Calculated properties

fivefold-coordinated site on the α-AlF₃ (011̄2) surface, reaction Al* + 3 F* + SiI4(g) → Al vacancy + AlF2I(g) + SiFI3(g) at a top Al atom (originally bonded to 5 F), A = 1.92 nm² per surface cell by HSE06-D3(BJ)//r2SCAN+rVV10 (remark: r2SCAN+rVV10 missed its lab check on which materials etch) -> overall reaction energy, normalised to the number of atoms removed 5.07 eV
Li/Ti co-substituted wurtzite AlN with cation-site fractions of 2.08% Li and 4.17% Ti, zero external stress, random alloy modelled by one Al₄₅Ti₂LiN₄₈ SQS by r2SCAN+rVV10 (remark: this method missed its lab check) -> electronic dielectric constant in the basal plane 4.38, ε∞,∥ 4.62
methylated amorphous SiO2 (a model of SiOCH), with 2.8 Si-CH3 and 1.4 OH per nm², reaction OH* + BuPO3H2 → O2P(OH)Bu* + H2O (BuPO3H2 = butylphosphonic acid), 1.45 nm² cell, gas at 10 Pa by transition-state theory on HSE06-D3(BJ)//r2SCAN+rVV10 (remark: not checked against measurements; one patch of a glass that a learned potential made; the slab may have a lower form) -> activation energy from the local Arrhenius slope for gaseous product desorption at 250 °C 0.37 eV, log10 of the desorption rate constant of the gaseous product in s⁻¹ at 250 °C 11.7
diamond cubic Si (Fd3̄m), carbon on a lattice site next to bismuth on a lattice site, charge 0, C3v symmetry, local vibrational mode: the only one, 2-fold degenerate by DFT-r2SCAN -> harmonic vibrational frequency 687 1/cm, vibrational wavenumber in the harmonic approximation using a cell with 64 sites and a single k point 692 1/cm, harmonic vibrational wavenumber after ¹²C → ¹³C isotopic substitution of the defect's C 665 1/cm
reaction Sc(Me-amd)3(g) + 3/2 [AlH(CH3)2]2(g) → Al3Sc(s) + 3 CH3CHNCH3(g) + 3/2 C2H4(g) + 3 HCN(g) + 3 H2(g) + 3 CH4(g), Me-amd: N,N'-dimethylacetamidinate by ωB97M-V with measured sublimation enthalpies and rev-vdW-DF2's formation energy of the solid (remark: this method missed its lab check) -> enthalpy of reaction at 298 K 8.05 eV
N vacancy in a stack of amorphous HfO₂ sandwiched between TiN(001) electrodes, electrode plane in contact with the oxide, interface 1, first shell of 5 Ti, defect coverage 8.6×10¹³ cm⁻² by DFT-PBEsol (remark: one site in one model; only its sign was checked against measurements) -> change in n-type Schottky barrier height, ΔSBH_n (positive with rising EWF) -0.05 eV
gaseous GeMe3(iPr), name: isopropyltrimethylgermane by binary-encounter-Bethe (BEB) theory on Hartree-Fock orbitals with an ωB97M-V threshold (remark: not checked against measurements) -> Maxwellian electron-impact ionization rate coefficient at Te = 2 eV 4.2e-16 m³/s, Maxwellian electron-impact ionization rate coefficient at Te = 3 eV 3.6e-15 m³/s, Maxwellian electron-impact ionization rate coefficient at Te = 5 eV 2.5e-14 m³/s, Maxwellian electron-impact ionization rate coefficient at Te = 10 eV 1.4e-13 m³/s
h-BN, substitutional chromium impurity at the boron site by DD-RSH-CAM (remark: a charge may not be stable; this method missed its lab check) -> lowest stable defect charge state -2 e
HfO₂ (polar orthorhombic, No. 29) doped with Ta on 3.12% of cation sites and N on 1.56% of anion sites, zero stress, single Hf₃₁TaO₆₃N SQS, homogeneous polarization switching via Pbcm, O ions crossing the cation planes by r2SCAN+rVV10 -> V/N_cation at the transition state 32.27 Å³, calculated E_gap (at the transition state) 4.18 eV
hydroxylated m-ZrO₂(1̄11) with 4.5 × 10¹⁴ bridging OH/cm², pyridine adsorbed, slab cell with a surface area of 1.33 nm² by ωB97M-V//r2SCAN+rVV10 (remark: not checked against measurements; includes a rearrangement of the surface) -> molecular adsorption energy (negative if bound) -1.25 eV
the gas-phase dissociative electron attachment e⁻ + IrCp(CO)(NCMe) → IrCp(CO)⁻ + MeCN, NCMe: acetonitrile by r2SCAN-D4//ωB97X-D3(BJ) (remark: not checked against measurements) -> 0 K thermochemical limit for the reaction 0.08 eV
α-In₂Se₃ bilayer with outward-facing fourfold-coordinated sides along the AbBcA BaCcB → AbBcA CbAaC sliding path, under +2% biaxial strain, stacking listed bottom to top, anions in uppercase by optB86b-vdW (remark: the same calculation in r2SCAN+rVV10 missed its lab check; sensitive to the choice of valence shells) -> shear domain wall thickness in the FK model 2.93 nm
gas-phase reaction Al(iBu)3 + HF → Al(iBu)2F + isobutane by ωB97M-V//PBE0-D3(BJ) -> ΔH(298 K) of reaction -194.9 kJ/mol, G(products) − G(reactants) at 298 K and 1 bar -207 kJ/mol, G(products) − G(reactants) at 500 K and 1 bar -217 kJ/mol, G(products) − G(reactants) at 700 K and 1 bar -226 kJ/mol
the gas-phase dissociative ionization e⁻ + SeCl(OMe) → SeCl + OCH3⁺ (rearranged) + 2 e⁻ by B2GP-PLYP-D3(BJ)//ωB97X-D3(BJ) (remark: not checked against measurements) -> 0 K thermochemical limit for the reaction 9.49 eV
bulk HfF₄ crystal (C2/c), etch reaction HfF4(s) + 4 C2H6(g) → Hf(C2H5)4(g) + 4 HF(g) by HSE06-D3(BJ)//r2SCAN+rVV10 (remark: only r2SCAN+rVV10 has a lab check's verdict) -> overall reaction energy, normalised to the number of atoms removed 12.06 eV
4H-SiC (P6₃mc), substitutional phosphorus impurity at the carbon site, 4H structure, k site of the C sublattice, defect charge +1, 1e20 defects per cm³, phonon-carrier scattering excluded, isotropic average by HSE06 (partly with r2SCAN force constants) + T-matrix and Boltzmann transport (remark: the same calculation in r2SCAN missed its lab check on dopants that give free carriers; the defect's scattering is probably a little low) -> κph at 300 K for a 20 nm phonon-boundary scattering length 27.3 W m⁻¹ K⁻¹, κph at 300 K for a 100 nm phonon-boundary scattering length 64.5 W m⁻¹ K⁻¹, κph at 300 K for a 1000 nm phonon-boundary scattering length 144 W m⁻¹ K⁻¹
reaction Ni(CH2CHCH2)Cp(g) + 13/5 Al(C2H5)3(g) → NiAl(s) + 8/5 Al(C2H5)2Cp(g) + 23/5 C2H4(g) + 33/10 H2(g) by optB88-vdW//rev-vdW-DF2 (remark: this method missed its lab check, putting depositions too far uphill) -> electronic reaction energy ΔEr 2.09 eV, reaction free energy ΔG(T = 200 °C, pi = 1 bar for each gas) -2.17 eV, reaction free energy ΔG(T = 300 °C, pi = 1 bar for each gas) -2.90 eV, reaction free energy ΔG(T = 400 °C, pi = 1 bar for each gas) -3.62 eV
amorphous-phase InGaZnO₄, O atom (bonded to 3 In and 1 Ga at 2.11 to 2.25 Å), pristine, quenched model 3 by r2SCAN with semicore states (remark: such values missed their lab check; a learned potential made the glass) -> ¹⁷O quadrupolar coupling constant C_Q -2.28 MHz
clean Ru(0001), reaction RuO4 → RuO3* + O* at a full inhibitor layer of benzenethiol (bound by PhSH → C6H5* + S* + ½ H2; 1.9 per nm²), slab cell with a surface area of 1.57 nm² by r2SCAN+rVV10 (remark: not checked against measurements; other bonds change too) -> energy change of reaction from isolated reactants to adsorbed products -4.76 eV
a free-standing (100) film of 6 cation layers cut from α-PbO2-type (Pbcn) TiO2, indexed on a 4.5 × 5.5 × 4.9 Å cell, bare by one-shot HSE06 on r2SCAN+rVV10 orbitals and geometries (remark: not checked against measurements; these methods wrongly put other TiO2 phases below rutile) -> relative energy with respect to the bulk rutile phase (P42/mnm) 349.6 meV per cation, bulk transformation energy from rutile (P42/mnm) to the polymorph from which the slab was cut -8.7 meV per cation
loss of H⁺ from the neutral complex [MoOCl(OH)₂(H₂O)₂] to give [MoOCl(OH)₃(H₂O)]⁻ in water by ωB97M-V/SMD//B3LYP-D4 with 12 explicit outer waters (remark: this method missed its lab check; the method's mean absolute error on like measurements is 1.6 log units) -> pK_a at 25 °C 4.1, ΔrG° at 25 °C 23.4 kJ/mol
bulk InAs (F-43m) in which P substitutes for 6.25% of the As (N_P = 1.1×10²¹ cm⁻³), neutral dopant repeated periodically, cell clamped at the dopant-free r2SCAN+rVV10 lattice, SO coupling ignored by LAK on r2SCAN geometries (remark: the same calculation in HSE06 missed its lab check) -> calculated dopant-induced band-gap change ΔEg between host-derived band edges 0.020 eV
NH₂/H-terminated AlN(101̄0) (one NH₂ on each surface Al, one H on each surface N), band of the Al-N stretch of NH2 bonded to Al and Mo (mixed with the rock of NH2 bonded to Al and Mo; wag of NH2 bonded to Al; one mode per cell) at the reacting site after the step N-H* + MoO2Cl2 → N-MoO2Cl* + HCl, A_cell = 0.9 nm² by rev-vdW-DF2 (remark: the product may have lower forms) -> mean length of the bonds involved in the stretch 1.915 angstrom
AlClF on the Al/Rh-terminated (110) surface of RhAl by rev-vdW-DF2 -> smallest bond length between Al of the adsorbate and Rh of the surface 2.52 angstrom, shortest Al-Al bond length at the adsorbate/surface interface 2.72 angstrom, smallest bond length between F of the adsorbate and Al of the surface 1.94 angstrom, d_Al–Cl of the adsorbed species 2.11 angstrom, d_Al–F of the adsorbed species 1.81 angstrom
the reaction CCHCH2CCCHCHC* → CHCCCH2CHC* + CHC* on Rh(211) by optB88-vdW//rev-vdW-DF2 (remark: not checked against measurements) -> energy change of the surface reaction, each species adsorbed on its own -0.32 eV
cubic Al (Fm3̄m), compressive loading in the [110] direction, uniaxial stress state by DFT-r2SCAN -> length of the most stretched Al–Al bond at 0% compressive strain 2.820 angstrom, length of the most stretched Al–Al bond at 0.8% compressive strain 2.825 angstrom, length of the most stretched Al–Al bond at 2% compressive strain 2.833 angstrom, length of the most stretched Al–Al bond at 4% compressive strain 2.848 angstrom, length of the most stretched Al–Al bond at 6% compressive strain 2.863 angstrom, length of the most stretched Al–Al bond at 8% compressive strain 2.878 angstrom
hydrogenated a-SiCN containing 39 atom % H (Si₃₆N₂₂C₂₈H₅₄ supercell), reaction Si-C + NH3 → Si-NH2 + H-C of one molecule with one Si-C bond, one representative site, d(Si–C) = 1.85 Å, attacked Si bound to 1 N + 3 C, leaving C to 1 H + 3 Si, ∠Si–C–X = 104°, 111°, 116° by PBE0-D3(BJ) on r2SCAN+rVV10 geometries (remark: barely checked against measurements; the glass is a bond-switching model; probably about 0.2 eV too low, to judge by coupled cluster on molecules) -> relative TS energy ΔETS (w.r.t. the gas-phase reactant and guest-free glass) 3.14 eV, reaction barrier measured from the molecule's most stable state beside the bond 3.51 eV
electron-impact ion-pair formation from gas-phase CoOBr₂ giving CoBr₂⁺ and O⁻ by r2SCAN-D4//ωB97X-D3(BJ) (remark: not checked against measurements; a ground state's spin is unsure) -> 0 K thermochemical limit for the reaction 11.01 eV
single antimony atom substituted into the platinum lattice 2.3 Å beneath the (111) face by rev-vdW-DF2 -> Δz of Sb from the topmost clean-surface atoms (positive outward) -2.07 angstrom, Sb displacement from the ideal lattice site 0.23 angstrom, r(Sb–nearest Pt) 2.74 angstrom, net charge on antimony (Bader partitioning) 1.11 e, maximal displacement magnitude among host atoms 0.13 angstrom
amorphous SiOCN containing 11 atomic percent hydrogen (modeled as Si₄₀O₄₀N₁₈C₁₀H₁₄), reaction Si-N + NH3 → Si-NH2 + H-N of one molecule with one Si-N bond, average of 3 typical bonds by r2SCAN+rVV10 (remark: this method missed its lab check on reaction energies; the glass is a bond-switching model; at some sites the attacked bond doesn't fully break) -> product-state energy with the free molecule plus empty glass as the zero of energy (negative = more stable) 1.43 eV
bare monoclinic HfO2(-111), ordered monolayer of the phosphonic acid C6H6F9O3P (R-PO(OH)2 → RPO3H* + H*, R = 1H,1H,2H,2H-perfluorohexyl, H* on a surface anion), 2.29 molecules per nm², 1 per cell by optB88-vdW on rev-vdW-DF2 geometries (remark: not checked against measurements; protons moved, so the layer isn't quite the equation's product) -> grafting energy per molecule from the vapour onto the ungrafted surface (favourable when negative) -4.39 eV
O loss from PdOCl⁺ to give PdCl⁺ in the gas phase by ωB97M-V//ωB97X-D3(BJ) (remark: not checked against measurements; unsure, as CCSD(T) disagrees; spin-contaminated) -> dissociation energy (T = 0 K) 1.39 eV